First-principles data

## tetragonal Cs2RuBr2Cl4 (I4/mmm)
DFT-PBEsol results
remark: doubtful: the cell and its end members may not have kept one structure
energy of mixing from Cs2RuBr6 and Cs2RuCl6 in the Fm-3m structure: 2.174 meV/atom